formula, space group, theory, result
ordered AgIn0.5Ga0.5O2, "C2/m, No. 12", ensemble Monte Carlo (on r2SCAN's valleys corrected by HSE06), "drop in electron drift velocity from its peak to its value at twice the peak field 33 %; electron vd,max 2.36 10⁷ cm/s; electric field to reach 90% of the maximum electron drift velocity 150 kV/cm; electron drift mobility in the field direction from Monte Carlo simulation 430 cm2/V·s; field strength at which the electron drift velocity vd peaks 190 kV/cm; ensemble-averaged electron energy at a field strength of 300 kV/cm 1.418 eV"
NaZn2GaSe4, I-42m, ensemble Monte Carlo (on r2SCAN's valleys corrected by HSE06), "drop in electron drift velocity from its peak to its value at twice the peak field 30 %; electron vd,max 1.62 10⁷ cm/s; electric field to reach 90% of the maximum electron drift velocity 33 kV/cm; electron drift mobility in the field direction from Monte Carlo simulation 530 cm2/V·s; field strength at which the electron drift velocity vd peaks 43 kV/cm; ensemble-averaged electron energy at a field strength of 100 kV/cm 0.859 eV"
Zn5TeSe4, I-4m2, ensemble Monte Carlo (on r2SCAN's valleys corrected by HSE06), "drop in electron drift velocity from its peak to its value at twice the peak field 33 %; electron vd,max 1.72 10⁷ cm/s; electric field to reach 90% of the maximum electron drift velocity 20 kV/cm; electron drift mobility in the field direction from Monte Carlo simulation 920 cm2/V·s; field strength at which the electron drift velocity vd peaks 26 kV/cm; ensemble-averaged electron energy at a field strength of 100 kV/cm 0.989 eV"
ordered Ga0.75Al0.25N, "Pm, No. 6", ensemble Monte Carlo (on r2SCAN's valleys corrected by HSE06), "drop in electron drift velocity from its peak to its value at twice the peak field 34 %; electron vd,max 2.98 10⁷ cm/s; electric field to reach 90% of the maximum electron drift velocity 170 kV/cm; electron drift mobility in the field direction from Monte Carlo simulation 1600 cm2/V·s; field strength at which the electron drift velocity vd peaks 240 kV/cm; ensemble-averaged electron energy at a field strength of 300 kV/cm 0.867 eV"